DFT results

Ta₃NbMo₂ (#123) / PBEsol (remark: without LO-TO splitting) / highest phonon wavenumber at q = 0 (without LO–TO splitting) 224 1/cm
LaFBrI (#160) / vdW-DF-C09 (remark: without LO-TO splitting) / highest phonon wavenumber at q = 0 (without LO–TO splitting) 313 1/cm
CuGa₃P₂S₂ (#115) / SG4 (remark: without LO-TO splitting) / highest phonon wavenumber at q = 0 (without LO–TO splitting) 384 1/cm
BaMn₂Bi₂ (#164) / PBEsol (remark: not the ground state; without LO-TO splitting) / highest phonon wavenumber at q = 0 (without LO–TO splitting) 173 1/cm